Compound & Space group & System & Method & Remark & Result \\
\hline
hydrogen transfer to the surface (SiH$_{3}$CH$_{3}$* → SiH$_{2}$CH$_{3}$* + H*) on tetragonal WSi$_{2}$(112) with Si termination and an initial Si adatom density of 14.5 nm⁻² & - & 1.24 nm² cell & optB88-vdW//rev-vdW-DF2 & the same calculation in rev-vdW-DF2 missed its lab check on clean surfaces' barriers; the surface itself rearranges; the layer rearranges into a lower form than its reference; an adsorbed state may be short-lived; the search may have missed a lower arrangement of the layer & energy barrier for the surface reaction from the adsorbed initial state 0.40 eV \\
N vacancy near the interface of Si$_{3}$N$_{4}$ on polar GaN surfaces & - & 1.8 Å into the amorphous Si3N4 from interface 2, the N face, (000-1), of GaN against Si3N4, at a site bonded to 3 Si & HSE06 & one site in one model; a metastable level; this method missed its lab check; includes rebonding & vertical CTL from q = 0 to q = -1 with respect to the GaN VBM 4.02 eV; lattice relaxation energy following the vertical 0 → -1 transition 2.30 eV; vertical CTL from q = -1 to q = 0 with respect to the GaN VBM 0.88 eV; lattice relaxation energy following the vertical -1 → 0 transition 0.84 eV; configuration coordinate displacement ΔQ for the 0/-1 transition 6.7 amu^½ Å \\
pristine (110) surface of rutile GeO$_{2}$ & - & ordered monolayer of the thiol C6H6S (R-SH → RS* + H*, R = phenyl, H* on a surface anion), 3.74 molecules per nm², 2 per cell & BEEF-vdW on rev-vdW-DF2 geometries & this kind of calculation missed its lab check; sensitive to the slab's thickness; such changes were mostly too negative & Φ$_{coated}$ − Φ$_{uncoated}$ (step in E$_{vac}$ at zero band bending) -1.83 eV \\
amorphous In-Ga oxide (In:Ga = 3:1) & - & In atom (bonded to 6 O; 2.92 Å from the defect) at interstitial H (charge -1; as H on metal; nearest metals In at 1.8 Å, Ga at 2.1 Å, In at 2.7 Å, In at 2.9 Å and In at 3.3 Å) & r2SCAN & such values missed their lab check, which had only other elements; a learned potential made the glass; usually not the lowest form at this charge; the sign means little, as η is near 1 & ¹¹⁵In C_Q -167 MHz; EFG tensor asymmetry 0.94 \\
monoclinic HfO2 & P21/c & Si on Hf's site next to interstitial Li, charge 0, spin 1/2, about C1 symmetry, nucleus: O with 1 Li at 2.04 Å and 3 Hf at 2.10 to 2.15 Å, 2.87 Å from the atom with the most spin & DD-PBE0 on HSE06 geometries & this charge is never the stable one & ¹⁷O hyperfine coupling (A$_{xx}$ + A$_{yy}$ + A$_{zz}$)/3 -33.5 MHz; ¹⁷O dipolar hyperfine coupling T (A∥ = a$_{iso}$ + 2T) -5.12 MHz; quadrupolar coupling constant χ of oxygen-17 1.34 MHz; spin density integrated over the atom's Voronoi cell 0.043 electrons \\
initial complex formed between Ta(CH$_{3}$)$_{3}$Cl$_{2}$ and SiHCl in the gas phase en route to the insertion product Ta(SiHClCH$_{3}$)(CH$_{3}$)$_{2}$Cl$_{2}$ & - & singlet & ωB97X-D3(BJ) & - & relative entropy at 298 K and 1 bar (vs. separated reactants) -176.1 J/(mol K); additional inter-reactant Ta–H bond distance 1.97 Å; Mayer bond order (MBO) of the additional Ta–H bond linking the reactants 0.35; additional inter-reactant Cl–Si bond distance 2.29 Å; Mayer bond order (MBO) of the additional Cl–Si bond linking the reactants 0.69; sum of Hirshfeld atomic charges Σq over the fragment from reactant 1 0.08 e \\
non-crystalline In-Ga oxide of metal composition In:Ga = 1:2 & - & O vacancy holding one H (charge 0; as H on metal; the missing O was bonded to 1 In and 2 Ga; nearest metals Ga at 1.8 Å, In at 2.2 Å, Ga at 2.3 Å, Ga at 3.3 Å and Ga at 3.7 Å) & HSE06 & not checked against measurements; a learned potential made the glass & energy relative to the average of the states with one more and one fewer electron (positive means this form is never stable) 1.24 eV \\
Pd2 Si1 & P$\bar{6}$2m & Ni on the Pd site, the lowest of the inequivalent sites & r2SCAN & not checked against measurements & Ni impurity formation energy, referenced to bulk Ni and bulk Pd 0.34 eV \\
bare GaN (10$\bar{1}$0) substrate & - & S atom (bonded to H and C, and to Ga of the surface) of intact adsorbed EtSH, coverage 1.01 per nm² & r2SCAN ΔSCF on r2SCAN+rVV10 geometries & not checked against measurements; at best metastable, as a reacted form is lower & S 2p3/2 binding energy shift vs. S bound to H and C in gaseous EtSH 0.26 eV; initial-state part of the S 2p3/2 shift (relative to S bonded to H and C in gaseous EtSH) 2.19 eV; final-state (screening) part of the S 2p3/2 shift (relative to S bonded to H and C in gaseous EtSH) -1.93 eV \\
hydroxylated wurtzite ZnO(0001) with a bridging OH density of 5.6 × 10¹⁴ cm⁻² & - & C atom (in C2H6Al; bonded to 3 H and Al; C-Al 2.02 Å) of reacted AlMe3 (split into C2H6Al (on O) and CH3 (on Zn)), coverage 0.92 per nm² & PBEsol ΔSCF on r2SCAN+rVV10 geometries & not checked against measurements; the slab has an unscreened polarization field; other products may be lower & C 1s core-level shift (CLS) referenced to C coordinated by 3 H and Al in the free AlMe3 molecule -2.82 eV \\
amorphous In-Ga-Zn-O (In:Ga:Zn = 3:1:1) & - & O atom (bonded to 2 In and 2 Zn at 1.94 to 2.12 Å), defect-free, quenched sample 8 & r2SCAN & such values missed their lab check; a learned potential made the glass & ¹⁷O quadrupole coupling constant (C_Q) -2.07 MHz; EFG tensor asymmetry 0.54 \\
an extra Pt atom in amorphous Si2N2O & - & charge -1, Fermi level at mid-gap, mean over cells' lowest sites & HSE06 on r2SCAN geometries & not checked against measurements; a learned potential made the glass & dissolution energy with respect to a free Pt atom -2.44 eV \\
amorphous In-Ga-Zn oxide (In:Ga:Zn = 2:1:3) & - & Zn atom (bonded to 4 O at 1.92 to 2.00 Å), defect-free, quenched sample 7 & r2SCAN & such values missed their lab check; a learned potential made the glass & ⁶⁷Zn quadrupole coupling C_Q (eQV_zz/h) -12.6 MHz; EFG tensor asymmetry 0.84 \\
amorphous Ga-Zn oxide (Ga:Zn = 2:1) & - & O atom (bonded to 2 Ga and 1 Zn; 3.75 Å from the defect) at an O vacancy holding one H (charge +1; as H on metal; the missing O was bonded to 3 Ga; nearest metals Ga at 1.6 Å, Ga at 2.7 Å, Ga at 3.2 Å, Ga at 3.4 Å and Zn at 3.4 Å) & HSE06 on r2SCAN geometries & such values missed their lab check; a learned potential made the glass & ¹⁷O quadrupole coupling constant (C_Q) 5.29 MHz \\
substitutional Co on Ru sites at the RuAl(110)/TiN(111) interface (N-terminated TiN) & - & one solute atom per 1.64 nm², matched at 13:21 surface cells, rotated by 11.3°, TiN strained by 1.7% and -1.2% & r2SCAN & this method missed its lab check; an idealized interface, with no sites tried inside the TiN; may not be fully relaxed; the host has moments that may be an artifact & Rice-Wang ΔW$_{sep}$ per solute, solute retained on the cleaved TiN surface (< 0 embrittling) 0.24 eV; ΔW$_{sep}$/A, solute on the TiN fracture surface 0.02 J/m² \\
ScF3(100) at its sixfold site & - & reaction Sc(HCOO)* + 2 F* → Sc vacancy + ScF2(HCOO)(g) at a top Sc atom (originally bonded to 6 F), 1.62 nm² cell & HSE06-D3(BJ)//r2SCAN+rVV10 & not checked against measurements; includes a rearrangement of the surface; the vacancy's form may be peculiar to r2SCAN+rVV10 & ΔE$_{des}$ of the etch product 5.43 eV \\
adsorbate-free Rh(111) surface & - & ordered monolayer of the amine C10H6F17N (R-NH2 → RNH2*, R = 1H,1H,2H,2H-perfluorodecyl) & optB88-vdW on rev-vdW-DF2 geometries & this kind of calculation missed its lab check & SAM packing density with the lowest energy per adsorbate (2.3 vs 2.68 vs 3.22) 2.68 molecules/nm² \\
Ni3 Si1 & Pm$\bar{3}$m & phosphorus trapped by the silicon vacancy, P next to 12 Ni, including the vacancy's formation, P taken from PH3 with release of H2, removed Si referred to the pure element & r2SCAN & not checked against measurements & solution energy without ZPE correction 0.66 eV; zero-point-corrected energy of solution ΔE$_{sol}$ 0.46 eV \\
Ni & Fm$\bar{3}$m & in shear on (110) along [001], other stresses relaxed & PBEsol & past the first instability in PBEsol & d(Ni–Ni) (most elongated Ni–Ni bond, shear strain γ = 32.4%) 2.861 Å; d(Ni–Ni) (most elongated Ni–Ni bond, shear strain γ = 33.2%) 2.881 Å; d(Ni–Ni) (most elongated Ni–Ni bond, shear strain γ = 35%) 2.934 Å \\
amorphous In-Ga-Zn-O (In:Ga:Zn = 1:4:1) & - & O atom (bonded to 2 Ga and 1 Zn; 2.98 Å from the defect) (the higher in coupling of 2 such) at an O vacancy holding one H (charge +1; as H on metal; the missing O was bonded to 2 Ga and 1 Zn; nearest metals Ga at 1.9 Å, Ga at 1.9 Å, Zn at 2.3 Å, Zn at 3.6 Å and Zn at 3.7 Å) & LAK on r2SCAN geometries & such values missed their lab check; a learned potential made the glass & ¹⁷O quadrupole coupling constant (C_Q) 5.76 MHz \\
4H-SiC & P63mc & Sc on C's site, 4H polytype, hexagonal (h) C site, charge +3, 2 unpaired electrons, Sc relaxed off the site, like an interstitial beside a vacancy, no free-carrier scattering, 1e20 defects/cm³, 300 K, relaxation-time approximation & r2SCAN + T-matrix and Boltzmann transport & this method missed its lab check on dopants that give free carriers; the defect's scattering is probably a little low; leaves out scattering by the defect's spin or reorientation & 50% accumulation frequency of the lattice thermal conductivity 2.1 THz; MFP at the 50% point of the phonon thermal conductivity accumulation function 2300 nm \\
supported Pt_5 cluster on a single layer of MoTe$_{2}$ & - & lowest form found, unreacted with the surface & r2SCAN+rVV10 & this method missed its lab check & cluster binding energy per atom vs. separated adatoms on the surface (positive = bound) 0.58 eV; reaction energy for cluster(N) → cluster(N−1) + isolated adatom, all adsorbed 0.67 eV; energy per atom above the bulk-metal reference 1.92 eV; per-atom atomization energy of the supported cluster, to free atoms and the bare surface 4.19 eV; binding energy relative to separate adsorbed clusters of 3 and 2 atoms (positive if bound) 2.17 eV \\
HF$_{2}$⁻-induced splitting of SiH$_{2}$(GeH$_{3}$)-GeH$_{3}$ (SiGe model cluster) at its Si–Ge bond under aqueous conditions & - & 1 further explicit water, etchant at 1 mol/L, associative path & PBE0-D3(BJ)/SMD//B3LYP-D4 & this method missed its lab check; a lower path may exist; with so few waters the barrier may be far off; ωB97M-V's barriers for Ge and SiGe are far above those from measured etch rates & overall free-energy barrier ΔG‡ (25 °C, largest climb from the reactants or any earlier minimum) 101.7 kJ/mol; common logarithm of the transition-state theory (TST) rate per bond per second in 1 molar etchant at 25 °C -5.0 \\
Al1 N1 & - & interstitial Ru, charge +2, no free-carrier scattering, 1e20 defects/cm³, averaged over directions & PBEsol (partly with r2SCAN force constants) + T-matrix and Boltzmann transport & the same calculation in r2SCAN missed its lab check on dopants that give free carriers; the defect's scattering is probably a little low & thermal conductivity (lattice part, 200 K) 142 W/mK; thermal conductivity (lattice part, 400 K) 87.3 W/mK; thermal conductivity (lattice part, 600 K) 65.6 W/mK \\